{"compound": "wurtzite LiF", "method": "DFT-HSE06", "theoretical band gap [eV]": 10.02, "expt.": "LiF (Fm-3m): band gap 13.6 eV (direct, at zone centre)"}
{"compound": "BiTlTe2", "space_group": "R3m, rhombohedral", "system": "temperature: 300", "method": "r2SCAN+rVV10", "lattice thermal conductivity in its best direction at 300 K by the Boltzmann equation in r2SCAN [W/(m K)]": 0.79, "mean lattice thermal conductivity with one isotope of each element at 300 K by the Boltzmann equation in r2SCAN [W/(m K)]": 0.74, "share of the heat-carrying phonons' scattering that is by four-phonon collisions at 300 K by the Boltzmann equation in r2SCAN [%]": 15.3, "free path beyond which half of the heat is carried at 300 K by the Boltzmann equation in r2SCAN [nm]": 7.4, "lattice thermal conductivity along a at 300 K by the Boltzmann equation in r2SCAN [W/(m K)]": 0.79, "lattice thermal conductivity along b at 300 K by the Boltzmann equation in r2SCAN [W/(m K)]": 0.79}
{"compound": "Zr2NbBeB5", "space_group": "Amm2", "method": "DFT-r2SCAN", "formation energy [eV/atom]": -0.91}
{"compound": "GeSiAs2", "space_group": "R3m", "method": "r2SCAN+D4", "shear modulus [GPa]": 27, "Young's modulus [GPa]": 64}
{"compound": "CdCa3O", "space_group": "Pm-3m, cubic", "system": "spin-orbit: if heavy", "method": "linear response in r2SCAN", "electron-phonon coupling λ in r2SCAN, with any correction for spin-orbit coupling": 0.27}
{"compound": "TlNbO2F2", "space_group": "P31m", "method": "r2SCAN+rVV10", "density [g/cm³]": 6.26, "energy above competing phases [meV/atom]": 6, "cohesive energy [eV/atom]": 5.50}
{"compound": "Ir8ZnAl7", "space_group": "Pm-3m", "system": "spin-orbit: if heavy", "method": "the bands' velocities (r2SCAN, with PBEsol's spin-orbit correction)", "plasma energy in r2SCAN [eV]": 4.30}
{"compound": "Mo2CH", "space_group": "P-3m1, trigonal", "method": "DFT-r2SCAN", "bulk modulus [GPa]": 270}
{"compound": "Y3GeS2", "space_group": "Immm, orthorhombic", "method": "r2SCAN, from the optical spectrum", "plasma energy of the free electrons [eV]": 4.14}
{"compound": "Ti2HfO3", "space_group": "P-6, hexagonal", "method": "r2SCAN+U", "shear modulus [GPa]": 131, "Young's modulus [GPa]": 312}
{"compound": "V2CaO5", "space_group": "Pmmn, orthorhombic", "system": "temperature: 300", "method": "Boltzmann equation in PET-OMat, on a structure that the potential relaxed and DFT didn't", "share of the lattice thermal conductivity that is tunnelling between modes at 300 K by the Boltzmann equation in a learned potential [%]": 7.74, "share of the heat-carrying phonons' scattering that is by four-phonon collisions at 300 K by the Boltzmann equation in a learned potential [%]": 10.7, "free path beyond which half of the heat is carried at 300 K by the Boltzmann equation in a learned potential [nm]": 6.7, "lattice thermal conductivity along a at 300 K by the Boltzmann equation in a learned potential [W/(m K)]": 4.09, "lattice thermal conductivity along b at 300 K by the Boltzmann equation in a learned potential [W/(m K)]": 4.97, "lattice thermal conductivity along c at 300 K by the Boltzmann equation in a learned potential [W/(m K)]": 2.63}
{"compound": "LiBeP", "space_group": "P63mc", "system": "(0001) surface", "method": "r2SCAN+rVV10", "surface energy [J/m2]": 0.65}
{"compound": "Mo3WSe2S6", "space_group": "R3m, rhombohedral", "system": "(0001) slab", "method": "r2SCAN+rVV10", "surface energy [J/m2]": 0.19}
{"compound": "LaZnSb2", "space_group": "P21/c", "system": "(001) surface", "method": "r2SCAN+rVV10", "surface energy [J/m2]": 0.70}
{"compound": "PaB12", "space_group": "Fm-3m", "system": "spin-orbit: if heavy", "method": "Eliashberg theory (on r2SCAN's linear response, with PBEsol's spin-orbit correction)", "superconducting temperature by isotropic Eliashberg theory in r2SCAN, with any correction for spin-orbit coupling [K]": 0.0, "superconducting temperature by anisotropic Eliashberg theory in r2SCAN, with any correction for spin-orbit coupling [K]": 0.0, "electron-phonon coupling λ": 0.29, "logarithmic mean energy of the phonons that couple [meV]": 57.7, "Sommerfeld coefficient γ in r2SCAN, with any correction for spin-orbit coupling [mJ/(mol K²)]": 10.54, "product of λ and the phonons' mean square energy in r2SCAN, with any correction for spin-orbit coupling [meV²]": 1593}
{"compound": "Sn6ZnMg5Sb12", "space_group": "P1, triclinic", "system": "(-311) slab", "method": "DFT-r2SCAN", "surface energy [J/m2]": 0.50}
{"compound": "Al2Ba3Ge4", "space_group": "P31m, trigonal", "method": "DFT-r2SCAN", "density [g/cm³]": 4.94, "energy above competing phases [meV/atom]": 49, "cohesive energy [eV/atom]": 3.76, "states at Fermi level [per eV per atom]": 0.44}
{"compound": "MoGe", "space_group": "P213", "method": "DFT-r2SCAN", "shear modulus [GPa]": 116, "Young's modulus [GPa]": 291}
{"compound": "CsHgBr3", "space_group": "Pm-3m", "system": "(211) surface", "method": "r2SCAN+rVV10", "surface energy [J/m2]": 0.19}
{"compound": "ZnCu2SiTeSe3", "space_group": "Cm, monoclinic", "method": "DFT-r2SCAN", "formation energy [eV/atom]": -0.41}
{"compound": "Be2Sn2AsP3", "space_group": "C2", "method": "perturbation theory (r2SCAN)", "electronic permittivity, as AMSET was given it": 10.2}
{"compound": "NaGeSi2As3", "space_group": "P63", "method": "DFT-r2SCAN", "remark": "without LO-TO splitting", "highest zone-center phonon [cm-1]": 425}
{"compound": "MoGaAl4", "space_group": "C2221", "method": "DFT-r2SCAN", "volume [Å³/atom]": 15.2}
{"compound": "HgAg2Cl4", "space_group": "Cmmm, orthorhombic", "method": "r2SCAN+rVV10", "shear modulus [GPa]": 9, "Young's modulus [GPa]": 25}